First-principles data

Q: What does r²SCAN give for Na2BrCl (space group #123)?
A: The incompressibility is 25 GPa.

Task: estimate the r²SCAN result for Ba3Rh4Sn4 (space group I-43m).
Answer: incompressibility 76 GPa

Task: estimate the r²SCAN result for In3GaN4 (space group #8).
Answer: incompressibility 150 GPa

Task: estimate the r²SCAN result for Tb4CBi2 (space group #139).
Answer: incompressibility 65 GPa

Task: estimate the r²SCAN result for Mg17Al11Pb (space group #8).
Answer: incompressibility 52 GPa

Task: estimate the r2SCAN+rVV10 result for KAgSn (space group I4/mmm).
Answer: incompressibility 27 GPa

Task: estimate the r²SCAN result for MgNi6Si4 (space group #187).
Answer: incompressibility 180 GPa

Q: What does r²SCAN give for BaTiTeO6 (space group #149)?
A: The incompressibility is 97 GPa.

Task: estimate the r2SCAN+rVV10 result for Bi2Cd3Al2Te3 (space group #160).
Answer: incompressibility 44 GPa

Task: estimate the r²SCAN result for Y5ZrN6 (space group #12).
Answer: incompressibility 185 GPa

Task: estimate the r2SCAN+rVV10 result for La2I3Cl3 (space group #174).
Answer: incompressibility 34 GPa

Task: estimate the r²SCAN result for YScIr3Al (space group #160).
Answer: incompressibility 176 GPa